Calculated properties

In (indium) (space group I4/mmm), (001) slab, 9.2 Å film; PBE; surface energy: 0.4 J/m2; vs experimental value: In (I4/mmm): mean surface energy 0.63 J/m² (generally measured just below melting point)
Mo (space group Im-3m), (001) surface, 7.8 Å film; MEAM (force field); surface energy: 2.9 J/m2; vs experimental value: Mo (Im-3m): mean surface energy 1.96 J/m² (at melting point)
LiOsO3 (space group R-3c), (11-20) surface, 10.2 Å film; MACE-MPA-0 (machine-learned potential); surface energy: 1.3 J/m2
(10-10)-oriented Tl<sub>2</sub>As<sub>2</sub>TiS<sub>6</sub> surface (space group P-3), 11.4 Å film; r2SCAN (remark: doubtful: it includes the strain energy of another functional's geometry); surface energy: 0.4 J/m2
(100)-oriented NiPdGeSi surface (space group Pmn2<sub>1</sub>), 7.0 Å film; PET-OMat-S (machine-learned potential); surface energy: 1.2 J/m2
MgZn4O5 (space group C2/m), (100) surface, 17.4 Å film; r2SCAN; surface energy: 2.2 J/m2
indium gallium antimonide (In<sub>2</sub>GaSb<sub>3</sub>) (space group P3m1), (11-20) slab, 9.0 Å film; PBEsol; surface energy: 0.4 J/m2
GaAlNAs (space group P3m1), (11-20) surface, 7.2 Å film; SevenNet-l3i5 (machine-learned potential); surface energy: 0.1 J/m2
(001)-oriented B33 NiZr surface, 10.2 Å film; r2SCAN (remark: doubtful: it includes the strain energy of another functional's geometry); surface energy: 2.0 J/m2
NbW3 (space group Cmmm), (010) surface, 9.0 Å film; PET-OMat-S (machine-learned potential); surface energy: 3.0 J/m2
(010)-oriented ZnCd<sub>2</sub>S<sub>2</sub>Se surface (space group Cm), 6.0 Å film; LDA; surface energy: 0.5 J/m2
(100)-oriented α-cristobalite silica surface, 5.0 Å film; non-SCC DFTB (tight binding); surface energy: 0.9 J/m2; vs experimental value: SiO2 (amorphous): mean surface energy 0.26 J/m² (296 K, total surface energy, anhydrous, heat of solution)